DFT results

crystal	symmetry	system	functional	remark	result
TeSe5	C2, no. 5	F-for-Se substitution, 4c site (0.11, 0.62, 0.82)	HSE06	-	transition level ε(1+/0) measured from the VBM 0.41 eV; transition level ε(1+/0) measured down from the CBM 0.97 eV; transition level ε(0/1−) measured from the VBM 0.95 eV; transition level ε(0/1−) measured down from the CBM 0.43 eV
indium phosphide InP	-	Na-for-In substitution	DD-RSH-CAM	further charges may be stable	transition level ε(1−/2−) measured from the VBM 0.70 eV; transition level ε(1−/2−) measured down from the CBM 0.75 eV
m-HfO2	-	Zr-for-Hf substitution	HSE06	-	transition level ε(0/1−) measured from the VBM 5.58 eV; transition level ε(0/1−) measured down from the CBM 0.11 eV
Cu2Al2Te3Se	C2, no. 5	missing Cu atom	DD-RSH-CAM	-	transition level ε(0/1−) measured from the VBM 0.06 eV; transition level ε(0/1−) measured down from the CBM 2.42 eV
InSb2S4Cl	C2/m, no. 12	missing S atom, site multiplicity 4, Wyckoff letter i, coordinates 0.04, 0, 0.22	DD-RSH-CAM	further charges may be stable	transition level ε(2+/2−) measured from the VBM 1.56 eV; transition level ε(2+/2−) measured down from the CBM 0.76 eV
AgSO3F	P21, no. 4	F antisite on the O site, site 2a: 0.06 0.27 0.75	HSE06	-	transition level ε(1+/1−) measured from the VBM 2.03 eV; transition level ε(1+/1−) measured down from the CBM 2.37 eV
Sb4Se3S3	Pmc21	Se vacancy, site 2a at 0 0.05 0.69	DD-RSH-CAM	further charges may be stable	transition level ε(2+/0) measured from the VBM 1.06 eV; transition level ε(2+/0) measured down from the CBM 0.37 eV
hexagonal La2O3	-	C-for-O substitution	HSE06	the host may rearrange around C_O(+2)	transition level ε(2+/0) measured from the VBM 3.00 eV; transition level ε(2+/0) measured down from the CBM 2.31 eV